Computed values

Formula	Space group	System	Method	Calculated energy gap [eV]	experimental value
CuInSn	P42/mmc	-	HISS+SOC	0.0	-
AgLiPd2Zr2	Amm2, No. 38	-	HISS	0.0	-
HfTi2Te6	P-31m	-	MS-B86bl	0.0	-
Cd4STeSe2	Pc	-	HSE06	1.6	-
Rh2O3(II)-type In2O3	-	-1.5% uniaxial strain along [010]	sX-LDA	2.3	unstrained In2O3 (Ia-3): band gap 2.61 eV
InLiSSe	I212121, No. 24	-1.5% uniaxial strain along [100]	HISS	3.3	-
MgCu2GeSeTe3	Cm	on the lattice of MgCu2SiSeTe3	mBJ	0.6	-
CuCaTeF	P4/nmm, No. 129	-	HISS+SOC	2.8	-